Calculated properties

Within LAK ΔSCF on r²SCAN geometries, an O atom (neighbours Ga at 1.89 Å (which has 4 O), Ga at 1.92 Å (4 O), Zn at 2.10 Å (4 O); 1.84 Å from the defect) at an O vacancy holding one H (charge +1; as H on metal; the missing O was bonded to 2 Ga and 1 Zn; nearest metals Ga at 1.7 Å, Zn at 2.2 Å, Ga at 2.2 Å, Zn at 2.8 Å and Ga at 3.2 Å) in amorphous phase of In-Ga-Zn-O with 2:3:1 cation stoichiometry (remark: not checked against measurements; a learned potential made the glass; includes a lasting rearrangement of the glass; without the cell's charged background, about 0.2 eV higher per unit of positive charge) is found to have an O 1s core-level binding energy shift relative to the O average in the defect-free film of 0.88 eV.

An O atom (bonded to 3 Hf at 2.01 to 2.22 Å; 2.9 Å from the defect's centre; 4.8 Å into the monoclinic HfO2(001) from the electrode's outer plane) at Cl on O's site (2.2 Å into the monoclinic HfO2(001) from the electrode's outer plane) in a stack of monoclinic HfO2(001) between Ti3AlC(001) electrodes was studied in r²SCAN ΔSCF (remark: atoms' shifts narrowly missed their lab check; one small model of the interface; the stack's own moments are left out; the shift's zero is unsure by a few tenths of an eV), where its ΔE$_B$(O 1s) with respect to the mean E$_B$ 3 to 5.5 Å from the metal in monoclinic HfO$_2$(001) without the defect equals -0.32 eV.

An O atom (bonded to 3 Hf at 2.06 to 2.22 Å; 2.2 Å from the defect's centre; 2.2 Å into the amorphous HfO2 from the interface) at an O vacancy with added H (charge +1; 1.2 Å into the amorphous HfO2 from the interface) in a stack of non-crystalline HfO$_2$ layer over a non-crystalline SiO$_2$ underlayer was studied in r²SCAN ΔSCF on HSE06 geometries (remark: atoms' shifts narrowly missed their lab check; one small model of the interface), where its ΔBE(O 1s) vs. the interior mean of defect-free amorphous HfO$_2$ equals 0.48 eV.

Mg substituting for Al next to F substituting for O in rhombohedral AlLaO$_3$ (space group R-3c, no. 167) (charge 0, atom: O with 1 Al at 1.85 Å, 1 Mg at 1.99 Å and 4 La at 2.46 to 2.91 Å, 2.0 Å from the defect) was studied in HSE06 ΔSCF on r²SCAN geometries (remark: such values missed their lab check), where its O 1s binding energy shift with respect to the pristine bulk equals -0.35 eV.